A native O interstitial neighboring In-site Ti in bixbyite In2O3 (charge 0, spin 1/2, on the In site with 6 O at a mean 2.19 Å, about C1 symmetry, nucleus: In with 6 O at 2.12 to 2.27 Å, 2.64 Å from the atom with the most spin) was studied in r²SCAN on HSE06 geometries (remark: this charge is never the stable one; the sign means little, as η is near 1), where its quadrupole coupling eQVzz/h of ¹¹⁵In equals 150 MHz. W on In's site next to a vacancy of In in InGaZnO4 (space group P2/m) (Ga and Zn ordered in rows, charge +2, spin 1, on the In site with 6 O at a mean 2.19 Å and the In site with 6 O at a mean 2.19 Å, about C2 symmetry, nucleus: In with 6 O at 2.11 to 2.22 Å, 2.22 Å from the atom with the most spin, mean of 2 alike) was studied in PBEsol on HSE06 geometries, where its quadrupole coupling eQVzz/h of ¹¹⁵In equals 148 MHz and its net spin on the atom (in its Voronoi cell) equals -0.004 electrons.